Simulation summary

CoSi (cobalt monosilicide) (Pnma, No. 62) by GFN1-xTB (tight binding) (remark: doubtful: it relaxed to a cell whose proportions differ from the given one's by over 8%) -> lowest optical phonon at the zone centre (negative if imaginary) 118.8 cm⁻¹